| Compound | Symmetry | System | Method | Cleavage energy E_cl [J/m2] |
|---|---|---|---|---|
| 6H-cadmium iodide | P3m1, trigonal | 2D form, 2 monolayers | LDA | 0.13 |
| 3R-molybdenum diselenide | R3m, rhombohedral | 2D form, 4 monolayers | r2SCAN+rVV10 | 0.37 |
| monoclinic InSbTe3 | C2/m, monoclinic | 2D form, 2 monolayers | PBE+D3(BJ) | 0.45 |
| 10H-PbI2 | P3m1 | sheet, 3 layers | PBE+D3(BJ) | 0.20 |
| Pt4SSe7 | Pm | sheet, 2 layers | r2SCAN+D3(BJ) | 0.45 |
| trigonal zirconium ditelluride | P-3m1, trigonal | 2D form, 1L | LDA | 0.31 |
| monoclinic TiSnS2Se2 | Cm, monoclinic | 2D form, 1L | r2SCAN+D3(BJ) | 0.32 |
| monoclinic SnZrF6 | P2/c, monoclinic | 2D form, 2 monolayers | rev-vdW-DF2 | 0.47 |
| rhombohedral TiFeI6 | R3, rhombohedral | 2D form, 2 monolayers | rVV10 | 0.34 |
| Hf3Zr2S9Se | Cm | sheet, 1 layer | rVV10 | 0.36 |
| rhombohedral indium monoselenide | R3m, rhombohedral | 2D form, 2 monolayers | PBE+D3(BJ) | 0.32 |
| β-lead(II) oxide | - | 2D form, 2 monolayers | PBE+D3(BJ) | 0.41 |